First-principles data

compound  space group  case  functional  result
TaI₂Cl₂  Immm  -  optB86b-vdW  ΔE_f -1.01 eV/atom
LiBC  P6₃/mmc  -  DFT-r2SCAN  ΔE_f -0.45 eV/atom
Li₃Cu₃N₂  R32  temperature: 300  Boltzmann equation in PET-MAD, on a structure that the potential relaxed and DFT didn't  average lattice thermal conductivity at room temperature from the Boltzmann transport equation with a machine-learned potential 4.32 W/mK; lattice contribution to the thermal conductivity at room temperature, maximum over all directions (Boltzmann transport, machine-learnt potential) 4.78 W/mK; min. principal κ_L (300 K, BTE, MLIP) 4.10 W/mK; anisotropy factor κ_lat(max)/κ_lat(min) at room temperature from the BTE with MLIP force constants 1.17; Tr(κ_L)/3 of the isotope-pure crystal at room temperature from the phonon Boltzmann equation with an ML interatomic potential 4.40 W/mK; MLIP-predicted mean relative line width of the phonon modes at room temperature from the Peierls-Boltzmann equation 2.5 %
SrNiAl₂Si  I4mm  -  DFT-r2SCAN  volume 18.5 Å3/atom
CeCoSi  P6̄2m  -  DFT-r2SCAN  phonon-limited resistivity at room temperature along the most conductive direction (r2SCAN) 48.87 micro-ohm cm; resistivity ratio of the least conductive to the most conductive direction at the r2SCAN level 3.53; phonon-limited resistivity at 77 K from the Ziman formula (r2SCAN) 19.18 micro-ohm cm; phonon-limited TCR at room temperature 0.35 % per K; electron transport lifetime τ_tr at room temperature (Drude model, r2SCAN) 14.1 fs; unscreened plasma frequency ω_p from the r²SCAN functional 1.93 eV
BaZnInP₂  R3̄m  -  DFT-r2SCAN  mass per unit volume 5.02 g cm⁻³; signed distance to the hull of all other phases (positive above) 23 meV atom⁻¹
LiPtH₂  P4/mmm  -  DFT-PBEsol  smallest principal value of the phonon-limited resistivity tensor at room temperature 4.21 micro-ohm cm; ratio of the resistivity along the least conductive direction to that along the most conductive 2.71; electron-phonon resistivity at 77 K in the Ziman approximation 0.30 micro-ohm cm; phonon-limited TCR at room temperature 0.52 % per K; Drude relaxation time at room temperature 14.6 fs; DFT-PBEsol intraband plasma frequency 7.92 eV
NbIn  P4/nmm  -  DFT-r2SCAN  computed E_g 0.00 eV